r2SCAN gives La₄O₄Se₂S (space group Amm2) a b-axis hole mass mh,b of 0.58 m₀, an effective hole mass parallel to a of 1.7 m₀ and a c-axis hole mass mh,c of 4.3 m₀.
r2SCAN predicts that Pd₂Y₃Ge₃ (space group Cmcm) has a Re(ε) at 633 nm of 3.0 and an ε2 at 633 nm of 16.
r²SCAN+U+rVV10 predicts that MoTlCsCl₆ (space group P312) has an electron effective mass mn* (density of states) of 6.8 m₀, a CB effective density of states at 300 K of 4.4e+20 cm^-3, an energy distance to the next-lowest conduction band with the same spin orientation of 1.38 eV, a hole eff. mass of 2.2 m₀, a hole density-of-states effective mass of 4.7 m₀ and an effective valence band density of states (300 K) of 2.5e+20 cm^-3.
r2SCAN predicts that CaYGa3O7 (space group Cmm2) has an average net Bader charge per Ca atom of 1.66 e, an average net Bader charge per Y atom of 2.31 e, an average net Bader charge per Ga atom of 1.88 e and an average net Bader charge per O atom of -1.37 e.
r2SCAN gives La2MgAl7 (space group P-4m2) a ħω_p (intraband, unscreened) of 3.97 eV, a lowest principal unscreened plasma frequency of 3.74 eV, a lowest bulk plasmon energy of 13.08 eV, a localised surface plasmon Q factor (−ε1/ε2) for 633 nm light of 0.07, a percentage of solar radiation absorbed by an opaque slab of 37 % and a visible light transmittance of a 10 nm film of 17 %.
r2SCAN gives Ni₂Ge (space group P1̄) a Drude plasma energy ħΩ_p of 4.24 eV, an rms electron group velocity at EF of 4.62 ×10⁵ m/s, an electrical resistivity times electron MFP of 13.4 ×10⁻¹⁶ Ω m², a lowest plasma frequency ωp of 3.20 eV, a plasma frequency along the direction where it is highest of 4.98 eV and a resistivity × MFP along the best axis of 10.3 ×10⁻¹⁶ Ω m².
HSE06 predicts that Mn₂KCsCl₆ (space group C2/c) has a calculated Eg (direct) of 5.61 eV.
r2SCAN gives NbRuRhPd (space group Pmmm) an E_f of -0.35 eV/atom.